Si, Zn–As defect pair (ZnSi–AsSi), charge +1, spin 1, about C3v symmetry, nucleus: Si with 3 Si at 2.33 to 2.35 Å and 1 Zn at 2.44 Å, 2.44 Å from the atom with the most spin, mean of 3 alike / HSE06 (remark: the ground state is unsure; probably depends on the cell's size; the isotropic part lacks core polarization) / isotropic hyperfine interaction with the ²⁹Si nucleus: -27.3 MHz / b(²⁹Si) (A∥ = a + 2b): -13.8 MHz